Computed values

With r2SCAN, we obtain for CoNi3Ge2Si2 in Pm, monoclinic (under uniaxial strain of +1.5% in the [001] direction) a longest Co–X distance (X = first-shell neighbor) of 2.843 Å.
Calculations on CoNi3B2 in Fmm2, orthorhombic (under uniaxial strain of -1% in the [001] direction) with PBEsol yield a longest Co–X distance (X = first-shell neighbor) of 2.678 Å and a mean transverse normal strain of 0.304 %.
With PBE, we obtain for Fe7Co6Ni in P2/m (+0.5% biaxial strain in the (001) plane) a longest Co–X distance (X = first-shell neighbor) of 2.480 Å and a strain along the (001) plane normal of -0.526 %.
Calculations on Fe3Co2 in C2/m, monoclinic ((010) plane strained biaxially by -1%) with PBE yield a longest Co–X distance (X = first-shell neighbor) of 2.470 Å and a strain along the (010) plane normal of 1.235 %.
Calculations on CoGe2 in Cmce, orthorhombic (under uniaxial strain of +0.5% in the [010] direction) with PBEsol yield a longest Co–X distance (X = first-shell neighbor) of 2.511 Å and a mean transverse normal strain of -0.138 %.
Calculations on Co3Pt2Ni3 in Pm, monoclinic (under uniaxial strain of +4.5% in the [010] direction) with PBEsol yield a longest Co–X distance (X = first-shell neighbor) of 2.697 Å and a mean transverse normal strain of -1.336 %.
With PBE, we obtain for monoclinic CoSb2 in P21/c (+1% uniaxial strain along [100]) a longest Co–X distance (X = first-shell neighbor) of 2.608 Å and a mean transverse normal strain of -0.258 %.
Calculations on MnFeCo2Ni4 in Pmm2 (+2% uniaxial strain along [100]) with PBE yield a longest Co–X distance (X = first-shell neighbor) of 2.548 Å and a mean transverse normal strain of -0.656 %.
With PBE, we obtain for Co3NiB2 in Fmm2 (-0.75% uniaxial strain along [010]) a longest Co–X distance (X = first-shell neighbor) of 2.690 Å and a mean transverse normal strain of 0.269 %.
With LDA, we obtain for Co4Ni3Cu in Pmmm (+1.5% uniaxial strain along [010]) a longest Co–X distance (X = first-shell neighbor) of 2.479 Å and a mean transverse normal strain of -0.498 %.
With PBEsol, we obtain for CoPdSi2 in P2_1, monoclinic (under uniaxial strain of +1.2% in the [100] direction) a longest Co–X distance (X = first-shell neighbor) of 2.881 Å and a mean transverse normal strain of -0.452 %.
Calculations on Sc3CoC4 in Immm, orthorhombic ((001) plane strained biaxially by +2%) with PBE yield a longest Co–X distance (X = first-shell neighbor) of 2.081 Å and a strain along the (001) plane normal of -1.052 %.
With PBE, we obtain for Co3NiSi8 in Cmmm, orthorhombic (under uniaxial strain of -1% in the [100] direction) a longest Co–X distance (X = first-shell neighbor) of 2.323 Å and a mean transverse normal strain of 0.335 %.
Calculations on NbRuCo in Imma, orthorhombic with PBEsol yield a longest Co–X distance (X = first-shell neighbor) of 2.441 Å.
With r2SCAN, we obtain for CoNi2Si6 in Immm a longest Co–X distance (X = first-shell neighbor) of 2.304 Å.
Calculations on NiCoB2 in P2_1/m, monoclinic (under uniaxial strain of -1.5% in the [100] direction) with PBEsol yield a longest Co–X distance (X = first-shell neighbor) of 2.140 Å and a mean transverse normal strain of 0.503 %.